Computed values

crystal	symmetry	case	functional	remark	ρ(295 K) of a square wire, w = h = 5 nm [uOhm cm]	ρ(295 K) of a square wire, w = h = 10 nm [uOhm cm]	ρ(295 K) of a square wire, w = h = 20 nm [uOhm cm]
orthorhombic CaNiIn₄	Cmcm, orthorhombic	(110) top surface, current along [001], single crystal with fully diffuse surfaces	r²SCAN + a Boltzmann size-effect model	not checked against measurements; its bulk resistivity comes from a calculation that missed its lab check	48.0	32.0	23.4
orthorhombic Nb₅B₆	Cmmm, orthorhombic	(001) top surface, current along [100], single crystal with fully diffuse surfaces, with the a axis shorter than b	r²SCAN + a Boltzmann size-effect model	not checked against measurements; its bulk resistivity comes from a calculation that missed its lab check	31.8	21.2	15.8
Ni3Sn4	C2/m	(011) top surface, current along [01-1], single crystal with fully diffuse surfaces	r²SCAN + a Boltzmann size-effect model	not checked against measurements; its bulk resistivity comes from a calculation that missed its lab check	41.8	26.5	18.9